Relaxed structures from a DFT study of As on Sn's site in Zn2SnO4 (P4122)

They can include metastable forms and reference structures, such as a clean host or a free molecule. Learned potentials proposed many of the starting structures, and made any amorphous part.

A periodic cell (AsO64Sn15Zn32, charge +1), relaxed in r2SCAN with forces of up to 0.28 eV/Å left:
112
Lattice="6.133 6.133 -8.6148 6.133 -6.133 -8.6148 -6.133 6.133 -8.6148" pbc="T T T"
O 6.088 4.58 -23.661
Zn 4.736 6.127 -23.691
O 4.561 3.199 -21.618
O 4.564 6.068 -21.59
O 7.714 3.209 -21.457
Zn 6.138 4.764 -21.542
Zn 4.57 7.687 -20.459
O 2.929 4.545 -19.468
Sn 7.583 3.067 -19.386
O 6.195 4.558 -19.432
O 6.208 1.562 -19.319
O 9.078 1.577 -19.303
O 2.919 7.713 -19.3
O 2.997 1.565 -19.104
Zn 4.567 4.58 -18.327
O 7.685 0.06 -17.281
O 1.72 2.832 -17.277
O 7.7 2.922 -17.315
O 1.572 6.184 -17.283
O 1.584 9.084 -17.317
O 10.712 0.06 -17.184
O 1.742 0.213 -17.238
O 4.392 0.209 -17.231
Zn 0.011 1.375 -17.219
Zn 6.12 1.374 -17.246
Sn 9.199 1.43 -17.234
As 3.069 1.474 -17.227
O 4.415 2.837 -17.189
O 4.559 6.185 -17.182
Sn 3.066 7.575 -17.231
Zn 1.564 4.578 -16.139
O 3.136 1.565 -15.352
O 6.03 1.554 -15.163
O 9.32 1.577 -15.164
O 3.214 7.713 -15.163
Zn 4.719 -0.006 -15.097
O -0.077 1.563 -15.147
Sn -1.45 3.068 -15.076
Sn 4.663 3.058 -15.107
O 6.05 4.544 -15.056
Zn -1.38 6.137 -15.077
Zn 4.757 6.134 -15.078
O -0.053 7.696 -15.133
Sn -1.42 9.199 -15.082
O 3.22 -1.562 -15.001
O 9.343 -1.584 -14.994
O 6.061 -1.546 -15.047
O 3.2 4.547 -15.001
O -0.063 4.56 -15.033
Zn 1.525 1.562 -14.02
Zn 7.664 1.559 -14.009
Zn 1.564 7.689 -14.003
O 4.576 -2.919 -13.007
O 4.56 -0.049 -12.996
O -1.584 3.208 -13.006
O 4.533 3.173 -13.042
O -1.577 6.082 -12.96
O 4.572 6.063 -12.974
Sn 3.07 -1.437 -12.925
Zn 6.13 -1.375 -12.921
Sn 9.202 -1.44 -12.93
O 1.576 -0.051 -12.89
O 7.693 -0.069 -12.877
Sn 3.067 4.687 -12.928
Zn -0.007 4.763 -12.922
Zn 6.134 4.754 -12.93
O 1.57 6.066 -12.875
O 7.735 -2.954 -12.806
O 1.571 3.2 -12.846
O 7.69 3.213 -12.843
Zn 4.565 1.553 -11.838
Zn -1.528 7.693 -11.828
O 2.932 -1.571 -10.859
O -3.223 4.569 -10.851
O 2.923 4.55 -10.86
O 6.215 -1.589 -10.796
Zn 1.379 0.003 -10.773
Zn 7.508 0 -10.772
Sn 1.421 3.065 -10.771
Sn 7.554 3.062 -10.773
O 0.046 4.579 -10.805
O 6.203 4.585 -10.804
Zn 1.397 6.127 -10.774
O 6.234 -4.581 -10.688
Sn 7.597 -3.078 -10.742
O 0.052 1.562 -10.714
O 2.92 1.577 -10.687
O 6.187 1.561 -10.714
Zn 4.573 -1.555 -9.69
Zn -1.591 4.599 -9.698
Zn 4.567 4.565 -9.694
O 1.57 0.059 -8.672
O 1.573 2.924 -8.702
O 4.563 0.057 -8.563
Zn 0.001 1.366 -8.617
Sn 3.068 1.437 -8.618
Zn 6.131 1.366 -8.614
O 4.565 -3.21 -8.534
O 4.56 2.924 -8.534
O -1.584 2.951 -8.533
Zn 1.558 -1.554 -7.546
Zn -4.545 4.601 -7.541
Zn 1.564 4.565 -7.542
O -0.056 1.563 -6.519
O 3.211 1.578 -6.546
Sn -1.426 3.065 -6.462
O 3.199 -1.571 -6.378
Zn 1.567 1.556 -5.393
Sn 3.062 -1.436 -4.312
O 1.571 -0.049 -4.24
Zn -1.532 1.558 -3.228
Zn 1.409 -0.008 -2.14

A periodic cell (AsO64Sn15Zn32, charge -1), relaxed in r2SCAN with forces of up to 0.16 eV/Å left:
112
Lattice="6.133 6.133 -8.6148 6.133 -6.133 -8.6148 -6.133 6.133 -8.6148" pbc="T T T"
Zn 4.766 6.147 -23.694
O 6.079 4.572 -23.643
O 4.564 3.205 -21.628
O 4.572 6.072 -21.594
O 7.722 3.2 -21.458
Sn 3.073 4.694 -21.527
Zn 6.142 4.766 -21.539
O 2.951 4.547 -19.459
O 6.211 4.586 -19.464
O 6.195 1.565 -19.353
Sn 7.566 3.074 -19.385
O 9.062 1.576 -19.305
O 2.937 7.71 -19.303
Zn 4.606 4.568 -18.289
O 7.681 0.082 -17.287
O 7.753 2.942 -17.327
O 1.328 3.042 -17.34
O 1.567 6.213 -17.289
O 1.586 9.067 -17.319
O 4.484 0.044 -17.206
O 10.738 0.082 -17.18
As 3.072 1.26 -17.249
Zn 0.063 1.435 -17.222
Zn 6.092 1.432 -17.244
Sn 9.211 1.438 -17.23
O 4.576 6.212 -17.179
Sn 3.072 7.569 -17.235
O 4.814 3.035 -17.137
Zn 1.534 4.57 -16.18
Zn 7.663 4.563 -16.154
Zn 1.573 10.69 -16.136
O 9.353 1.57 -15.158
O 3.207 7.712 -15.166
O 3.274 1.513 -15.063
O 6.089 1.548 -15.127
O -0.043 1.566 -15.113
Sn -1.421 3.069 -15.083
Sn 4.692 3.054 -15.125
Zn -1.388 6.138 -15.075
Zn 4.763 6.119 -15.084
O -0.058 7.703 -15.135
Sn -1.429 9.204 -15.082
O 3.209 -1.589 -14.985
O 6.064 -1.554 -15.035
O 9.343 -1.574 -14.994
Zn 4.745 0.025 -15.047
O 3.192 4.549 -15.008
O -0.069 4.587 -15.002
O 6.078 4.573 -14.991
Zn 7.695 1.547 -14.012
Zn 1.605 1.56 -14.015
Zn 1.563 7.689 -14.004
O 4.557 -2.944 -13.013
O -1.579 3.199 -13.01
O 4.56 3.217 -13.02
O -1.572 6.072 -12.98
O 4.56 6.074 -12.985
Sn 3.078 -1.437 -12.914
Zn 6.148 -1.392 -12.925
O 1.579 -0.062 -12.869
O 4.586 -0.08 -12.946
O 7.715 -0.061 -12.87
Sn 3.065 4.698 -12.937
Zn 6.124 4.736 -12.931
Zn -0.001 4.769 -12.923
O 1.57 6.077 -12.873
O 7.718 -2.928 -12.837
O 1.575 3.209 -12.839
O 7.717 3.187 -12.843
Zn 4.59 1.569 -11.876
Zn -1.551 1.554 -11.849
Zn -1.586 7.69 -11.831
Zn 4.581 7.681 -11.843
O 6.195 -1.562 -10.869
O -3.202 4.54 -10.871
O 2.934 4.565 -10.855
O 2.943 -1.581 -10.849
Zn 1.398 0.007 -10.777
Zn 7.514 -0.018 -10.769
Sn 1.443 3.076 -10.77
Sn 7.57 3.059 -10.776
O 0.066 4.575 -10.823
O 6.206 4.57 -10.822
Zn 1.39 6.148 -10.774
O -3.252 7.639 -10.758
O 6.191 -4.586 -10.733
Sn 7.581 -3.076 -10.737
O 0.07 1.574 -10.718
O 2.939 1.588 -10.691
O 6.195 1.565 -10.721
Zn 4.611 -1.568 -9.7
Zn -1.564 4.554 -9.721
Zn 4.583 4.597 -9.695
O 1.572 0.063 -8.672
O 1.587 2.94 -8.698
O -4.476 6.169 -8.67
O 4.572 0.061 -8.566
Zn 0.008 1.378 -8.617
Sn 3.073 1.436 -8.623
Zn 6.136 1.377 -8.62
O 4.531 -3.189 -8.527
O -1.575 2.935 -8.536
O 4.561 2.938 -8.539
Zn 1.559 4.6 -7.539
O 3.208 1.583 -6.551
O -0.053 1.571 -6.521
Sn -1.429 3.066 -6.464
O 3.2 -1.585 -6.389
Zn 1.558 1.559 -5.378
Sn 3.063 -1.441 -4.326
O 1.557 -0.081 -4.292
Zn 1.385 0.013 -2.196

A periodic cell (AsO160Sn39Zn80, charge +1), relaxed in r2SCAN:
280
Lattice="6.133 12.266 -8.6148 6.133 12.266 8.6148 12.266 -6.133 -8.6148" pbc="T T T"
Zn 16.997 6.134 -15.074
O 18.326 7.7 -15.145
O 16.831 3.212 -13.015
O 16.83 6.075 -12.98
O 16.817 9.341 -13.01
Sn 15.33 4.696 -12.925
O 13.832 6.074 -12.869
O 19.979 9.323 -12.855
Zn 18.394 10.891 -12.924
O 13.831 9.345 -12.83
Zn 16.834 7.693 -11.847
O 15.194 4.552 -10.854
Zn 13.639 0.002 -10.769
Sn 13.699 3.065 -10.768
O 12.325 4.568 -10.823
Zn 13.643 6.136 -10.769
Sn 13.69 9.207 -10.759
Sn 19.827 9.192 -10.775
O 12.313 10.719 -10.793
O 15.186 10.694 -10.847
O 18.457 10.695 -10.829
Zn 19.773 12.262 -10.769
O 12.325 1.562 -10.713
O 15.195 1.571 -10.686
O 12.32 7.705 -10.71
O 15.189 7.718 -10.684
O 18.454 7.694 -10.721
O 18.456 13.828 -10.716
O 21.325 13.837 -10.686
Zn 10.702 4.586 -9.699
Zn 16.84 4.576 -9.697
Zn 10.675 10.734 -9.702
Zn 16.84 10.709 -9.694
O 13.839 0.043 -8.667
O 13.845 2.919 -8.698
O 13.835 6.192 -8.669
O 7.717 9.099 -8.695
O 13.843 9.061 -8.692
O 13.806 12.333 -8.659
O 19.959 12.322 -8.668
O 19.973 15.19 -8.699
Zn 12.285 -4.759 -8.594
O 10.699 0.063 -8.562
Zn 12.268 1.375 -8.614
Sn 15.337 1.431 -8.616
O 10.696 6.208 -8.564
O 16.835 6.19 -8.561
Zn 12.269 7.508 -8.615
Zn 18.399 7.508 -8.615
Sn 9.197 7.584 -8.616
Sn 15.336 7.566 -8.616
O 16.823 12.322 -8.554
O 7.874 12.475 -8.615
O 10.527 12.476 -8.609
Zn 12.247 13.649 -8.629
Zn 18.392 13.642 -8.615
Sn 15.324 13.697 -8.606
Sn 21.46 13.696 -8.614
O 10.687 2.935 -8.536
O 10.679 9.099 -8.533
O 16.824 9.062 -8.528
O 16.81 15.195 -8.528
Zn 13.835 -1.551 -7.518
Zn 7.685 4.578 -7.543
Zn 13.824 4.572 -7.543
Zn 7.72 10.737 -7.523
Zn 13.831 10.706 -7.538
Zn 19.951 10.701 -7.544
Zn 19.95 16.837 -7.546
O 9.272 13.837 -6.738
O 9.333 -4.552 -6.551
Sn 10.818 -3.061 -6.464
Zn 10.888 0.004 -6.462
O 9.34 1.581 -6.547
O 12.207 1.567 -6.517
O 15.479 1.572 -6.544
Sn 10.833 3.071 -6.466
Zn 10.89 6.136 -6.465
Zn 17.024 6.132 -6.459
O 6.075 7.703 -6.516
O 9.34 7.727 -6.548
O 12.21 7.706 -6.52
O 15.478 7.708 -6.543
O 18.343 7.697 -6.511
Sn 4.706 9.207 -6.469
Sn 10.841 9.203 -6.462
Sn 16.97 9.197 -6.457
Zn 10.847 12.267 -6.476
Zn 17.026 12.263 -6.454
O 12.164 13.824 -6.546
O 15.459 13.845 -6.539
O 18.335 13.83 -6.512
O 21.608 13.843 -6.543
Sn 10.805 15.326 -6.489
Sn 16.962 15.333 -6.46
Zn 17.024 18.402 -6.461
O 9.332 -1.574 -6.378
O 12.209 -1.575 -6.419
O 9.335 4.56 -6.381
O 12.207 4.571 -6.41
O 15.475 4.555 -6.375
O 6.083 10.719 -6.434
O 9.353 10.712 -6.383
O 12.187 10.73 -6.44
O 15.474 10.687 -6.375
O 18.347 10.693 -6.392
O 12.184 16.81 -6.446
O 15.465 16.823 -6.379
O 18.338 16.832 -6.407
O 21.606 16.824 -6.384
Zn 7.697 1.557 -5.391
Zn 13.828 1.556 -5.39
Zn 7.694 7.688 -5.388
Zn 13.832 7.686 -5.389
Zn 7.659 13.821 -5.408
Zn 13.802 13.825 -5.394
Zn 19.96 13.814 -5.388
Zn 19.953 19.959 -5.381
O 10.696 -0.06 -4.364
O 4.55 3.19 -4.373
O 10.687 3.208 -4.394
O 16.828 3.207 -4.384
O 4.564 6.065 -4.353
O 10.7 6.079 -4.366
O 16.832 9.338 -4.38
O 10.694 9.351 -4.396
O 10.684 12.226 -4.387
O 10.658 15.435 -4.427
O 16.815 15.474 -4.391
O 10.703 18.323 -4.366
O 16.828 18.343 -4.361
Zn 6.126 -1.369 -4.299
Sn 9.192 -1.432 -4.306
O 13.833 -0.067 -4.262
Sn 9.2 4.703 -4.311
Sn 15.334 4.7 -4.306
Zn 6.134 4.755 -4.304
Zn 12.266 4.758 -4.309
O 7.697 6.075 -4.25
O 13.835 6.074 -4.253
O 16.841 6.074 -4.348
Sn 9.2 10.835 -4.305
Sn 15.331 10.834 -4.308
Zn 6.132 10.895 -4.313
Zn 12.26 10.902 -4.317
Zn 18.4 10.872 -4.292
O 7.704 12.216 -4.275
O 13.825 12.209 -4.264
O 16.84 12.198 -4.349
Sn 9.197 16.958 -4.307
Zn 12.266 17.008 -4.32
Sn 15.328 16.968 -4.311
Zn 18.396 17.025 -4.307
O 13.822 18.338 -4.26
O 7.694 -0.054 -4.247
O 7.709 3.206 -4.22
O 13.847 3.202 -4.225
O 7.712 9.345 -4.231
O 13.841 9.343 -4.232
O 19.961 12.19 -4.247
O 13.826 15.474 -4.234
O 19.979 15.464 -4.225
Zn 4.606 1.554 -3.206
Zn 10.712 1.563 -3.237
Zn 4.578 7.697 -3.24
Zn 10.715 7.696 -3.237
Zn 16.866 7.691 -3.218
Zn 10.704 13.818 -3.221
Zn 16.842 13.828 -3.235
Zn 10.705 19.952 -3.235
Zn 16.843 19.961 -3.234
Zn 7.526 0.004 -2.153
Sn 7.58 3.069 -2.153
Sn 13.698 3.062 -2.156
O 2.929 4.542 -2.227
O 6.189 4.556 -2.192
O 9.061 4.561 -2.237
O 12.326 4.565 -2.209
O 15.193 4.554 -2.236
Zn 7.511 6.135 -2.153
Zn 13.643 6.132 -2.155
Sn 7.566 9.198 -2.156
Sn 13.698 9.201 -2.159
O 6.194 10.701 -2.214
O 9.058 10.695 -2.241
O 12.323 10.703 -2.217
O 15.191 10.693 -2.24
O 18.48 10.675 -2.167
Zn 7.507 12.265 -2.154
Zn 13.641 12.267 -2.154
Sn 13.694 15.333 -2.158
O 9.058 16.81 -2.244
O 12.315 16.829 -2.218
O 15.184 16.826 -2.241
Zn 13.635 18.397 -2.154
Sn 13.69 21.465 -2.152
O 6.202 1.568 -2.08
O 9.065 1.578 -2.062
O 6.191 7.698 -2.102
O 9.066 7.717 -2.075
O 12.329 7.7 -2.101
O 15.207 7.718 -2.075
O 18.501 7.687 -2.062
Sn 19.859 9.191 -2.12
O 9.056 13.838 -2.072
O 12.321 13.831 -2.102
O 15.19 13.847 -2.075
O 12.32 19.968 -2.096
O 15.191 19.991 -2.069
O 2.995 1.571 -1.871
Zn 4.563 4.583 -1.094
Zn 10.709 4.579 -1.079
Zn 16.831 4.575 -1.08
Zn 10.707 10.713 -1.082
Zn 16.83 10.716 -1.079
Zn 10.703 16.841 -1.078
O 7.689 2.924 -0.079
O 7.703 6.197 -0.055
O 13.844 6.193 -0.057
O 7.712 9.062 -0.086
O 13.851 9.063 -0.09
O 7.699 12.325 -0.053
O 13.832 12.33 -0.055
O 7.708 15.19 -0.088
O 13.839 15.197 -0.087
O 13.83 18.473 -0.053
As 3.068 1.468 0.003
O 1.724 2.835 -0.039
O 4.409 2.837 0.045
O 16.857 6.199 0.047
Zn 6.135 7.51 -0.001
Zn 12.273 7.51 0.002
Sn 9.205 7.572 -0.004
Sn 15.342 7.569 -0.009
Zn 12.265 13.644 0.002
Sn 9.199 13.699 0
Sn 15.333 13.705 -0.003
Zn 12.26 19.776 0.002
O 4.566 6.176 0.056
O 10.704 6.196 0.054
O 4.56 9.057 0.084
O 10.692 9.067 0.083
O 16.842 9.061 0.078
O 10.7 12.326 0.052
O 10.686 15.195 0.087
O 10.695 18.455 0.057
O 10.687 21.326 0.079
Zn 7.695 4.578 1.068
Zn 7.687 10.705 1.071
Zn 13.815 10.708 1.07
O 6.076 7.699 2.1
O 9.339 7.717 2.07
O 12.207 7.704 2.102
O 9.341 13.838 2.073
O 12.206 13.832 2.105
O 3.203 4.542 2.231
Zn 4.763 6.139 2.157
Sn 4.705 9.203 2.156
Sn 10.833 9.203 2.153
O 6.08 10.703 2.218
O 9.337 10.694 2.24
O 12.204 10.706 2.215
Zn 10.889 12.268 2.155
Sn 10.833 15.33 2.159
O 9.332 16.809 2.245
O 12.203 16.833 2.214
Zn 10.887 18.4 2.158
Zn 7.696 7.692 3.226
Zn 7.697 13.816 3.221
O 10.686 9.348 4.229
Sn 9.194 10.833 4.304
Zn 6.135 10.899 4.321
O 10.69 12.216 4.277
Sn 9.198 16.956 4.31
O 7.704 9.346 4.396
O 7.711 12.226 4.392
O 7.739 15.432 4.433
O 6.213 10.728 6.444
O 9.045 10.709 6.384
Zn 7.555 12.264 6.482

A periodic cell (AsO160Sn39Zn80, charge -1), relaxed in r2SCAN:
280
Lattice="6.133 12.266 -8.6148 6.133 12.266 8.6148 12.266 -6.133 -8.6148" pbc="T T T"
Zn 17.04 6.143 -15.075
O 18.346 7.703 -15.107
O 16.825 3.207 -13.008
O 16.836 6.071 -12.972
O 16.809 9.339 -12.999
Sn 15.334 4.702 -12.927
O 13.832 6.074 -12.871
Zn 18.395 10.895 -12.917
O 13.837 9.336 -12.838
O 19.968 9.339 -12.834
Zn 16.846 7.695 -11.853
O 15.19 4.559 -10.856
Zn 13.638 -0.013 -10.761
Sn 13.699 3.064 -10.776
O 12.326 4.567 -10.826
Zn 13.643 6.132 -10.77
Sn 13.695 9.199 -10.77
Sn 19.831 9.2 -10.77
O 12.318 10.696 -10.823
O 15.183 10.692 -10.849
O 18.456 10.702 -10.818
Zn 19.78 12.266 -10.771
O 12.325 1.568 -10.719
O 15.197 1.586 -10.691
O 12.322 7.698 -10.715
O 15.192 7.714 -10.687
O 18.455 7.7 -10.711
O 18.461 13.834 -10.716
O 21.331 13.847 -10.684
Zn 10.706 4.574 -9.7
Zn 16.835 4.582 -9.697
Zn 10.693 10.681 -9.717
Zn 16.833 10.714 -9.7
O 13.581 -3.091 -8.716
O 13.83 0.083 -8.67
O 13.843 2.938 -8.705
O 13.831 6.197 -8.67
O 7.714 9.051 -8.7
O 13.841 9.069 -8.698
O 7.799 12.301 -8.653
O 19.965 12.328 -8.667
O 13.789 12.354 -8.667
O 19.98 15.194 -8.698
Zn 12.323 -4.698 -8.602
O 10.706 0.057 -8.56
Zn 12.267 1.378 -8.616
Sn 15.334 1.443 -8.62
O 10.703 6.187 -8.562
O 16.829 6.197 -8.562
Zn 12.265 7.512 -8.614
Zn 18.399 7.512 -8.612
Sn 9.201 7.557 -8.618
Sn 15.33 7.572 -8.617
O 10.602 12.308 -8.592
O 16.82 12.324 -8.561
Zn 18.393 13.642 -8.617
Zn 12.214 13.715 -8.627
Sn 15.32 13.702 -8.616
Sn 21.468 13.702 -8.616
O 10.689 2.927 -8.535
O 10.687 9.055 -8.531
O 16.817 9.067 -8.534
O 16.834 15.187 -8.534
Zn 13.802 -1.564 -7.556
Zn 7.685 4.566 -7.544
Zn 13.823 4.574 -7.545
Zn 7.714 10.678 -7.518
Zn 13.81 10.731 -7.541
Zn 19.957 10.708 -7.536
Zn 19.956 16.836 -7.54
O 9.346 -4.563 -6.537
Sn 10.838 -3.06 -6.457
Zn 10.888 0.004 -6.457
O 9.341 1.576 -6.547
O 12.208 1.571 -6.513
O 15.469 1.584 -6.546
Sn 10.834 3.068 -6.465
Zn 10.892 6.135 -6.46
Zn 17.025 6.136 -6.461
O 6.075 7.699 -6.517
O 9.342 7.706 -6.548
O 12.209 7.703 -6.515
O 15.469 7.711 -6.548
O 18.338 7.707 -6.514
Sn 4.705 9.203 -6.464
Sn 10.833 9.201 -6.459
Sn 16.96 9.205 -6.464
Zn 17.02 12.269 -6.458
O 12.218 13.819 -6.503
O 15.475 13.841 -6.545
O 18.342 13.834 -6.515
O 21.609 13.848 -6.547
Sn 10.812 15.319 -6.498
Sn 16.963 15.332 -6.466
Zn 17.015 18.392 -6.461
O 9.328 -1.579 -6.372
O 12.193 -1.548 -6.377
O 9.338 4.553 -6.384
O 12.208 4.569 -6.41
O 15.468 4.555 -6.378
O 6.084 10.699 -6.408
O 9.34 10.672 -6.357
O 12.191 10.714 -6.412
O 15.46 10.689 -6.378
O 18.337 10.702 -6.407
Zn 10.885 12.294 -6.415
O 9.401 13.768 -6.443
O 12.205 16.84 -6.358
O 15.465 16.818 -6.379
O 18.34 16.832 -6.41
O 21.61 16.825 -6.382
Zn 7.692 1.552 -5.389
Zn 13.829 1.551 -5.39
Zn 7.696 7.687 -5.39
Zn 13.829 7.69 -5.387
Zn 7.727 13.818 -5.396
Zn 13.824 13.816 -5.391
Zn 19.962 13.815 -5.388
Zn 19.964 19.954 -5.393
O 10.691 -0.055 -4.353
O 4.559 3.199 -4.389
O 10.695 3.208 -4.395
O 16.825 3.21 -4.391
O 4.566 6.073 -4.365
O 10.703 6.072 -4.365
O 16.83 6.073 -4.367
O 10.693 9.327 -4.386
O 16.811 9.332 -4.399
O 16.834 12.208 -4.369
O 10.689 15.479 -4.395
O 16.825 15.472 -4.394
O 10.687 18.344 -4.359
O 16.83 18.335 -4.361
Zn 6.128 -1.375 -4.311
Sn 9.193 -1.431 -4.307
O 7.691 -0.061 -4.254
Sn 9.2 4.698 -4.312
Sn 15.333 4.701 -4.309
Zn 6.134 4.756 -4.31
Zn 12.268 4.754 -4.306
O 7.705 6.075 -4.262
O 13.832 6.074 -4.255
Sn 9.205 10.826 -4.291
Sn 15.338 10.832 -4.301
Zn 6.137 10.888 -4.305
Zn 12.277 10.876 -4.301
Zn 18.41 10.879 -4.305
O 10.718 12.178 -4.307
O 19.977 12.209 -4.252
Sn 9.196 16.958 -4.318
Zn 12.254 17.012 -4.308
Sn 15.327 16.96 -4.311
Zn 18.398 17.021 -4.31
O 13.833 -0.056 -4.249
O 7.722 3.199 -4.231
O 13.848 3.204 -4.223
O 7.714 9.33 -4.219
O 13.842 9.336 -4.221
O 19.98 9.339 -4.207
O 7.701 12.196 -4.239
O 13.837 12.202 -4.246
O 13.855 15.459 -4.218
O 19.979 15.472 -4.231
O 13.832 18.337 -4.246
Zn 4.543 1.547 -3.21
Zn 10.708 1.563 -3.232
Zn 4.577 7.689 -3.236
Zn 10.714 7.686 -3.229
Zn 16.852 7.694 -3.234
Zn 10.71 13.836 -3.246
Zn 16.845 13.823 -3.239
Zn 10.71 19.958 -3.239
Zn 16.841 19.956 -3.239
O 18.454 10.707 -2.253
Sn 7.565 3.068 -2.158
Sn 13.704 3.067 -2.153
O 2.947 4.552 -2.222
O 6.21 4.58 -2.237
O 9.07 4.555 -2.246
O 12.332 4.568 -2.205
O 15.203 4.556 -2.235
Zn 7.514 6.133 -2.155
Zn 13.653 6.134 -2.152
Sn 7.563 9.193 -2.151
O 6.192 10.696 -2.203
O 9.059 10.675 -2.222
O 12.334 10.69 -2.194
O 15.203 10.681 -2.232
Zn 7.509 12.266 -2.153
Zn 13.641 12.261 -2.153
Sn 13.701 15.326 -2.155
O 9.057 16.824 -2.239
O 12.326 16.828 -2.206
O 15.194 16.817 -2.237
Zn 13.638 18.396 -2.158
Sn 13.7 21.463 -2.158
Zn 7.498 0.003 -2.148
O 2.881 1.501 -2.123
O 6.19 1.566 -2.118
O 9.061 1.574 -2.075
O 6.191 7.697 -2.101
O 9.061 7.702 -2.07
O 12.331 7.693 -2.099
O 15.198 7.704 -2.069
O 18.453 7.684 -2.114
Sn 13.709 9.194 -2.147
Sn 19.849 9.191 -2.108
O 9.061 13.846 -2.068
O 12.324 13.83 -2.097
O 15.199 13.84 -2.071
O 12.323 19.966 -2.099
O 15.196 19.971 -2.072
Zn 4.606 4.57 -1.057
Zn 10.704 4.569 -1.081
Zn 16.856 4.595 -1.073
Zn 10.711 10.706 -1.076
Zn 16.879 10.698 -1.075
Zn 10.701 16.843 -1.085
O 7.758 2.953 -0.096
O 7.698 6.187 -0.05
O 13.851 6.187 -0.052
O 13.835 9.044 -0.078
O 7.709 9.051 -0.081
O 7.698 12.325 -0.055
O 13.833 12.322 -0.054
O 7.709 15.195 -0.083
O 13.847 15.187 -0.084
O 13.832 18.452 -0.057
As 3.068 1.252 -0.008
Zn 6.135 7.507 0.004
Zn 12.276 7.501 0.001
Sn 9.2 7.556 0
Sn 15.35 7.564 0.003
Zn 12.266 13.641 0
Sn 9.199 13.7 0
Sn 15.337 13.691 -0.003
Zn 12.267 19.773 0
O 4.811 3.043 0.107
O 4.569 6.215 0.055
O 10.706 6.187 0.052
O 16.881 6.217 0.056
O 4.552 9.073 0.082
O 10.686 9.052 0.08
O 16.776 9.082 0.099
O 10.698 12.324 0.055
O 10.686 15.196 0.086
O 10.699 18.458 0.053
O 10.691 21.334 0.081
Zn 7.648 4.567 1.088
Zn 7.685 10.702 1.068
Zn 13.823 10.697 1.068
Zn 4.75 6.118 2.147
O 6.07 7.698 2.102
O 9.34 7.702 2.069
O 12.207 7.691 2.1
Sn 10.835 9.193 2.147
O 9.334 13.843 2.071
O 12.206 13.831 2.097
O 3.185 4.553 2.229
Sn 4.698 9.198 2.151
O 6.069 10.698 2.198
O 9.336 10.674 2.224
O 12.206 10.695 2.201
Zn 10.887 12.264 2.154
Sn 10.829 15.33 2.159
O 9.335 16.819 2.244
O 12.205 16.83 2.206
Zn 10.883 18.396 2.157
Zn 7.69 7.678 3.224
Zn 7.688 13.838 3.247
O 10.686 9.33 4.216
O 10.695 12.197 4.244
Sn 9.193 10.824 4.291
Zn 6.128 10.884 4.303
O 7.688 12.185 4.32
Sn 9.202 16.956 4.325
O 7.705 9.325 4.385
O 6.207 10.709 6.411
O 9.061 10.669 6.357
Zn 7.513 12.288 6.419

A periodic cell (AsO64Sn15Zn32, charge +1), relaxed in HSE06:
112
Lattice="6.133 6.133 -8.6148 6.133 -6.133 -8.6148 -6.133 6.133 -8.6148" pbc="T T T"
Zn 4.731 6.128 -23.69
O 4.553 3.192 -21.624
O 4.558 6.053 -21.587
Zn 6.137 4.751 -21.542
O 7.725 3.206 -21.448
Zn 4.571 7.685 -20.463
O 2.93 4.537 -19.477
Sn 7.589 3.068 -19.386
O 6.207 4.552 -19.427
O 6.223 1.571 -19.324
O 9.078 1.586 -19.292
O 2.919 7.723 -19.292
O 2.995 1.578 -19.095
Zn 4.567 4.589 -18.331
O 7.691 0.076 -17.281
Zn 6.12 1.385 -17.251
O 1.732 2.837 -17.283
O 7.708 2.925 -17.326
O 1.578 6.203 -17.278
O 1.593 9.094 -17.322
O 10.707 0.076 -17.184
O 1.747 0.223 -17.236
O 4.386 0.223 -17.23
Zn 0.012 1.385 -17.213
Sn 9.199 1.437 -17.233
As 3.067 1.477 -17.231
O 4.401 2.838 -17.183
O 4.553 6.203 -17.187
Sn 3.066 7.586 -17.232
Zn 1.564 4.589 -16.135
O 3.136 1.576 -15.367
O 6.016 1.563 -15.163
O 9.32 1.586 -15.174
O 3.213 7.723 -15.173
Zn 4.716 -0.006 -15.092
O -0.091 1.572 -15.141
Sn -1.456 3.069 -15.078
Sn 4.659 3.058 -15.11
O 6.036 4.536 -15.067
Zn -1.386 6.137 -15.077
Zn 4.751 6.135 -15.08
O -0.066 7.704 -15.126
Sn -1.428 9.199 -15.08
O 3.225 -1.57 -14.985
O 9.341 -1.59 -14.983
O 3.201 4.537 -14.99
O -0.075 4.553 -15.038
O -0.06 10.704 -15.048
Zn 1.517 1.549 -14.02
Zn 7.661 1.544 -14.012
Zn 1.561 7.685 -14.002
O 4.521 3.167 -13.053
O 4.568 -2.929 -13.012
O 4.556 -0.064 -12.99
O -1.594 3.206 -13.017
O 4.569 6.045 -12.974
O -1.582 6.064 -12.959
Sn 9.2 -1.45 -12.927
Sn 3.073 -1.442 -12.92
Zn 6.129 -1.391 -12.917
O 1.581 -0.069 -12.891
O 7.696 -0.089 -12.877
Sn 3.066 4.681 -12.926
Zn 6.136 4.741 -12.934
Zn -0.006 4.751 -12.924
O 1.575 6.052 -12.878
O 7.745 -2.965 -12.798
O 1.578 3.193 -12.84
O 7.696 3.204 -12.838
Zn 4.566 1.548 -11.838
Zn -1.519 7.682 -11.829
O 2.936 -1.579 -10.864
O 2.924 4.543 -10.869
O -3.226 4.563 -10.866
O 6.228 -1.596 -10.784
Zn 1.385 0.004 -10.772
Zn 7.513 0.002 -10.769
Sn 1.427 3.066 -10.77
Sn 7.56 3.065 -10.771
O 0.059 4.571 -10.803
O 6.215 4.578 -10.8
Zn 1.401 6.128 -10.775
O 6.249 -4.571 -10.686
Sn 7.602 -3.074 -10.741
O 0.065 1.571 -10.724
O 2.921 1.586 -10.677
O 6.2 1.571 -10.717
Zn 4.577 -1.551 -9.683
Zn -1.592 4.602 -9.711
Zn 4.571 4.573 -9.69
O 1.573 0.075 -8.669
O 1.582 2.93 -8.711
O 4.559 0.074 -8.566
Zn 0.001 1.381 -8.623
Sn 3.067 1.444 -8.617
Zn 6.131 1.381 -8.612
O 4.557 -3.208 -8.524
O 4.551 2.931 -8.524
O -1.594 2.961 -8.528
Zn 1.555 -1.551 -7.552
Zn -4.542 4.602 -7.524
Zn 1.561 4.573 -7.546
O 3.212 1.586 -6.557
O -0.068 1.571 -6.518
Sn -1.429 3.066 -6.463
O 3.196 -1.58 -6.371
O -0.083 4.579 -6.435
Zn 1.566 1.547 -5.397
Sn 3.059 -1.443 -4.316
O 1.576 -0.065 -4.245
Zn -1.528 1.545 -3.224
Zn 1.414 -0.006 -2.143
